Simulation summary

With CCSD(T)//ωB97X-D3(BJ), we obtain for gaseous iBu (name: isobutyl radical) (remark: not checked against measurements) a vertical ionization energy of 8.30 eV, an AIE (cation rearranges) of 6.59 eV and a vertical detachment energy (VDE) of the anion of 0.48 eV.
With r²SCAN + Boltzmann transport with a constant mean free path, we obtain for osmium dioxide (OsO2) (P42/mnm) (r2SCAN structure) (remark: this method missed its lab check; a component's sign depends on the scattering that is assumed) an initial slope dρ_H/dB of the ordinary Hall resistivity for B ∥ a at 295 K (negative if electron-like) of 4.74 ×10⁻¹⁰ m³/C, an ordinary Hall coefficient R_0 in the low-field limit (T = 295 K, H ∥ c, negative for electrons) of 2.99 ×10⁻¹⁰ m³/C and a directional mean of the ordinary Hall coefficient for ω_cτ ≪ 1 at 295 K (R_H < 0 for electrons) of 4.16 ×10⁻¹⁰ m³/C.
Calculations on neutral loss of NH2 on electron ionization of gaseous TaCl2(NH2) (products: TaCl2⁺ + NH2 + 2 e⁻) with r²SCAN-D4//ωB97X-D3(BJ) (remark: not checked against measurements; a ground state's spin is unsure) yield an E_th (thermochemical, 0 K) of 12.08 eV.
Calculations on Sc_{Ga} in zinc-blende gallium(III) arsenide (neutral, 1e20 defects/cm³) with HSE06 (partly with r²SCAN force constants) + T-matrix and Boltzmann transport (remark: the same calculation in r2SCAN missed its lab check; from a small supercell, whose images affect the defect strongly) yield a κ_L at 200 K of 38.4 W m-1 K-1, a κ_L at 400 K of 21.7 W m-1 K-1 and a κ_L at 600 K of 15.1 W m-1 K-1.
With r2SCAN, we obtain for Se_{Ge} in zinc-blende GeSi (F-43m) (ordered model, charge +2) a Se off-centering distance d_off of 0.00 Å.
With ωB97X-D3(BJ), we obtain for gaseous BiI2⁻ (triplet, anion of: bismuth diiodide) a Hirshfeld charge on Bi of 0.01 e, a Hirshfeld atomic charge of each I of -0.51 e, a net Hirshfeld spin population at the Bi site of 1.75 and a Hirshfeld spin on each I of 0.12.
With r²SCAN+rVV10, we obtain for one Pd atom on defect-free freestanding single-layer GaS (where it lands, in a periodic sheet of 64 atoms) an E_HOMO − E_vac (atom side) of -5.61 eV and a lowest unoccupied level relative to vacuum on the atom side of -3.57 eV.
Calculations on Mg on Si's site next to a vacancy of Si in 4H-SiC (P63mc) (4H polytype, charge +1, spin 3/2, on the quasi-cubic site of Si and the quasi-cubic site of Si, about C1 symmetry, nucleus: C with 3 Si at 1.84 to 1.86 Å, with the most spin, mean of 2 alike) with PBEsol on HSE06 geometries (remark: a state with opposed spins is lower; the ground state is unsure) yield an A_iso(¹³C) of 29.2 MHz, a ¹³C anisotropic hyperfine parameter b (A∥ = a + 2b) of 18.5 MHz and a Voronoi spin population of the atom of 0.660 electrons.
With HSE06 on r²SCAN geometries, we obtain for the (111) coherent twin boundary in indium(III) antimonide (InSb) (F-43m) (a rotation twin, under 3% compressive strain along the plane's normal, counting the work against that constant stress, repeated every 36 Å) (remark: not checked against measurements; a shift away from the gap comes only from the repetition) a computed band-gap shrinkage of -0.008 eV, a valence band maximum relative to that of the perfect crystal of -0.002 eV and a CBM shift relative to the perfect crystal of 0.006 eV.
With PBEsol at r²SCAN's lattice, we obtain for In on Hf's site next to interstitial H in monoclinic HfO2 (P21/c) (charge 0, C1 symmetry, local vibrational mode: the highest of 2, mainly a stretch of O-H) a harmonic wavenumber ν̃ of 3370 cm-1.
With PBE0-D3(BJ)//ωB97X-D3(BJ), we obtain for the gas-phase ion-pair formation e⁻ + ZrCl2(OiPr) → ZrCl(OiPr)⁺ + Cl⁻ + e⁻ (remark: not checked against measurements) an E_th (thermochemical, 0 K) of 8.09 eV.
Calculations on an O atom (neighbours Zn at 1.90 Å (which has 4 O), Zn at 1.96 Å (4 O), Zn at 1.98 Å (5 O), Zn at 2.03 Å (4 O)) in In-Ga-Zn oxide (amorphous, 5:1:6 metal atomic ratio) (defect-free, quenched sample 2, 1 eV broadening, energy scale calibrated to ZnO's measured peak) with r²SCAN with half a core hole (remark: not checked against measurements; a learned potential made the glass) yield a σ_peak (O K-edge absorption, 1st of 3 peaks) of 1.12 Mb, an O K-edge XAS peak cross-section (peak 2 of 3) of 1.15 Mb and a peak absorption cross section σ_peak at the oxygen K edge (3rd peak out of 3) of 0.62 Mb.
Calculations on a surface O atom (bonded to Si, and to Zr of the adsorbate; accepting 2 H bonds from O; 0.4 Å below the adsorbate-free surface's top heavy atom; one of 2 alike) beside reacted Zr(NMe2)4 (turned into C8H26N4Zr (with H2 from the slab, on O)) on a-SiO2 with OH coverage of 4.1 nm⁻² (coverage 0.69 per nm²) with r²SCAN on r²SCAN+rVV10 geometries (remark: one small patch, and a learned potential made the glass; the surface is metastable, as it has a lower form; other products may be lower) yield a ground-state Bader charge of O of -1.53 e, a Bader charge of O with the core hole (hole charge included) of -0.88 e and a spread of initial-state O 1s binding-energy shifts over like sites (maximum minus minimum) of 0.25 eV.
Calculations on the isolated neutral Se–Rh diatomic system (lowest electronic state found, classical scattering by the repulsive part of the potential, by centre-of-mass energy) with scalar-relativistic ωB97M-V (remark: not checked against measurements) yield a momentum-transfer cross section at 100 eV of 4.42 Å², a momentum-transfer cross section at 300 eV of 2.90 Å², a momentum-transfer cross section at 1000 eV of 1.59 Å² and a momentum-transfer cross section at 3000 eV of 0.837 Å².
With PBE0-D3(BJ)//ωB97X-D3(BJ), we obtain for the gas-phase dissociative electron attachment e⁻ + ZnBrI → ZnBr⁻ + I (remark: not checked against measurements) an E_th (thermochemical, 0 K) of 1.07 eV.
With optB88-vdW//rev-vdW-DF2, we obtain for the reaction AlH(acac)* → AlH* + acac* on Al-terminated RuAl(100) (acac: acetylacetonate) (remark: this method puts whole depositions too far uphill) an energy of reaction with all species adsorbed separately of 1.31 eV.